1. La$_{2}$AlGaO$_{6}$ (R-3): PBEsol (remark: doubtful: it includes the strain energy of another functional's geometry) energy of mixing from LaGaO3 and LaAlO3 in the R-3c structure 3.777 meV/atom
2. La$_{4}$Al$_{3}$GaO$_{12}$ (R-3): PBEsol energy of mixing from LaGaO3 and LaAlO3 in the R-3c structure 3.884 meV/atom